First-principles data

Compound, Space group, System, Method, Remark, Result
chalcopyrite GaLiTe2, -, -, LDA, -, harmonic mean of the directional hole effective masses 0.323 m₀
B4P3Sb, I-42m, -, PBEsol+D3(BJ), -, harmonic mean of the directional hole effective masses 0.275 m₀
Br4I2Rb2Te, "I4/m, tetragonal", -, BEEF-vdW, -, harmonic mean of the directional hole effective masses 1.350 m₀
BiNSr2Zn, "P21/m, monoclinic", -, r2SCAN+D3(BJ)-ATM, -, harmonic mean of the directional hole effective masses 0.122 m₀
Cl3Rb, "P-1, triclinic", -, EV93, doubtful, harmonic mean of the directional hole effective masses 3.108 m₀
Ga2AlAsTe2S, Cm, -, r2SCAN, -, harmonic mean of the directional hole effective masses 0.373 m₀; Voigt–Reuss–Hill shear modulus 25.66 GPa; Hill Young's modulus EH 63.02 GPa; mixing energy relative to Ga2AlAsTe3 and Ga2AlAsS3 in the Cm structure -16.19 meV per atom; Poisson's ratio (Voigt–Reuss–Hill average) 0.228; longitudinal wave velocity of the polycrystalline aggregate 3.967 km/s
Sc4Te3SeCl4, Fmm2, -, SG4, doubtful, harmonic mean of the directional hole effective masses 0.346 m₀
Hg3Se4Sn, "I-42m, tetragonal", -, r2SCAN+D3(BJ)-ATM+SOC, doubtful: the gap is so narrow that the bands may be inverted, harmonic mean of the directional hole effective masses 0.727 m₀
ordered Rb0.5K2.5P, "P3m1, trigonal", -, vdW-DF-cx, doubtful: the gap is so narrow that the bands may be inverted, harmonic mean of the directional hole effective masses 1.611 m₀
Bi2Cl8Se3Te, "P1, triclinic", -, vdW-DF-cx, doubtful, harmonic mean of the directional hole effective masses 1.828 m₀
Pb6S5Te, C2/m, -, PBEsol, doubtful: the gap is so narrow that the bands may be inverted, harmonic mean of the directional hole effective masses 0.108 m₀
CdCsLiSe2, "I-4m2, tetragonal", -, LDA, -, harmonic mean of the directional hole effective masses 0.474 m₀
NbO4Y, "I41/amd, tetragonal", -, HSE06, -, harmonic mean of the directional hole effective masses 1.521 m₀
BiGaPd2Ti2, "I-42d, tetragonal", -, optB88-vdW, -, harmonic mean of the directional hole effective masses 1.077 m₀
ordered Hf0.75Zr0.25Se2, "R-3m, rhombohedral", -, v2-sregTM, -, harmonic mean of the directional hole effective masses 0.275 m₀
AlGaHgSe2Te2, "P1, triclinic", -, vdW-DF3-opt1, doubtful, harmonic mean of the directional hole effective masses 0.260 m₀
BiIn2Pd4SbZr4, "I-4, tetragonal", -, PBEsol, -, harmonic mean of the directional hole effective masses 0.654 m₀; mixing energy relative to Zr2Pd2InSb and Zr2Pd2InBi in the I-42d structure 0.528 meV per atom
Al3AsB2P4, "Cm, monoclinic", -, HISS+SOC, doubtful, harmonic mean of the directional hole effective masses 0.345 m₀
Zn6SiGe2O12, P1, -, PBEsol, -, harmonic mean of the directional hole effective masses 3.413 m₀; Voigt–Reuss–Hill shear modulus 30.17 GPa; Hill Young's modulus EH 83.57 GPa; maximum zone-centre vibrational frequency of the computational cell 905.0 cm^-1; mixing energy relative to Zn2SiO4 and Zn2GeO4 in the R-3 structure 2.908 meV per atom; Poisson's ratio (Voigt–Reuss–Hill average) 0.385
Ba2Li3N4Nb, "C2/c, monoclinic", -, r2SCAN, -, harmonic mean of the directional hole effective masses 1.876 m₀
In3AlAs4, Fmm2, -, r2SCAN+rVV10, -, harmonic mean of the directional hole effective masses 0.120 m₀
BeS4Zn3, "I-42m, tetragonal", -, r2SCAN, -, harmonic mean of the directional hole effective masses 0.449 m₀
BiSb5SeTe8, "Cm, monoclinic", "2D slab, N = 2 layers", r2SCAN+D3(BJ), -, harmonic mean of the directional hole effective masses 0.829 m₀
SbAs5S3Se6, Cm, -, rev-vdW-DF2, doubtful: the gap is so narrow that the bands may be inverted, harmonic mean of the directional hole effective masses 0.274 m₀
CdBr2, R-3m, "sheet, 2 layers", rVV10, doubtful, harmonic mean of the directional hole effective masses 0.933 m₀
BaO3Pd, "P63mc, hexagonal", -, r2SCAN, doubtful, harmonic mean of the directional hole effective masses 3.209 m₀
N8SiSnY4Zn2, "Cm, monoclinic", -, PBEsol, -, harmonic mean of the directional hole effective masses 2.173 m₀
Bi2Sb2S3Se3, Pmc21, "sheet, 2 layers", HSE06+D3(BJ), doubtful, harmonic mean of the directional hole effective masses 1.152 m₀
At3In, "C2/m, monoclinic", -, r2SCAN+SOC, doubtful, harmonic mean of the directional hole effective masses 0.524 m₀
CdSSe2Zn2, "I-4m2, tetragonal", -, BLYP, -, harmonic mean of the directional hole effective masses 0.242 m₀
AlGa3TeS2Se, Cm, -, r2SCAN+D3(BJ), -, harmonic mean of the directional hole effective masses 0.380 m₀
C2Mg, "C2/m, monoclinic", -, PBEsol, -, harmonic mean of the directional hole effective masses 1.430 m₀